DFT results

At the optB88-vdW level, a slab model of the (110) surface of Mo1 Nb1 W1 (approximately 8 Å in thickness, {10-10}-oriented in the parent hexagonal frame, cobalt in place of the outermost tungsten) shows a vacuum work function of 3.79 eV.
According to PBEsol+DMFT, FeVO4 (iron vanadate) (No. 30) (remark: not the ground state) has a largest paramagnetic-state d-shell local moment at long times of 4.611 μB and a maximum short-time (τ = 0) d-shell moment of 4.652 μB.
According to HSE06, Al11 In1 Sb12 (No. 8) has a volume of 23.3 Å³ per atom.
At the SevenNet-0 (machine-learned potential) level, Mo3 Nb2 Ta1 (No. 51) shows a volume of 17.0 Å³ per atom.
According to LDA, the Cu1 Sc1 Sr1 Te3(010) surface (No. 11) (slab thickness = 6.3 Å) (remark: doubtful: it includes the strain energy of another functional's geometry) has a surface energy σ of 0.74 J/m^2.
According to r2SCAN, a neutral Cu-on-Bi antisite in Bi1 Cu1 F2 S1 (No. 63) (supercell size: 30 atoms) has an average nearest-neighbor outward relaxation at the defect site of -0.052 angstrom and a greatest distance moved by any host atom of 0.841 angstrom.
According to r2SCAN+SOC, Sc1 Ti3 (No. 194) has a N(E) within ~0.4 eV of E_F of 1.127 states/eV per atom.
At the r2SCAN level, a slab model of the (110) surface of Al5 Ni1 Rh2 Ru2 (thickness ≈ 8 Å, Cu substituted for the outermost Ru) shows a N(E) within ~0.2 eV of E_F of 0.384 states/eV per atom.
According to PBEsol, the Cr2 La3 N6(101) surface (No. 139) (slab thickness = 7.5 Å) (remark: doubtful) has a highest spin magnetic moment among all atomic sites of 1.086 μB.
According to MACE-MPA-0 (machine-learned potential), a Nb substitutional on Cr in A15 trichromium silicide (site fraction 1/24) has a substitution energy of 0.53 eV.
According to PET-OMat-S (machine-learned potential), Cu3 P2 Y1 (No. 12) has an arithmetic mean of the Voigt and Reuss shear moduli of 36.82 GPa, a VRH Young's modulus of 95.83 GPa, a Poisson's ratio from the Hill-averaged bulk and shear moduli of 0.301, a longitudinal sound velocity v_l (polycrystalline) of 4.529 km s⁻¹, a transverse acoustic velocity v_T in polycrystalline form of 2.415 km s⁻¹ and a Debye temperature Θ_D from the average sound velocity of 325.9 K.
According to PBEsol, Bi1 Pb3 Ru2 (No. 12) has a bulk modulus of 44 GPa.